First-principles data

transition-state theory on HSE06-D3(BJ)//r2SCAN+rVV10 predicts that (dimethylamino)dimethyl(octyl)silane adsorbed on amorphous HfO2 with 6.7 OH/nm² (2.39 nm² cell) (remark: not checked against measurements; includes a rearrangement of the surface; one patch of a glass that a learned potential made) has an Arrhenius E_des for intact molecular desorption at 250 °C of 2.07 eV, a 150 °C rate constant for desorption as the intact molecule, as log10(k/s⁻¹) of -4.4, a 250 °C rate constant for desorption as the intact molecule, as log10(k/s⁻¹) of 0.3, a 350 °C rate constant for desorption as the intact molecule, as log10(k/s⁻¹) of 3.5 and a 450 °C rate constant for desorption as the intact molecule, as log10(k/s⁻¹) of 5.8.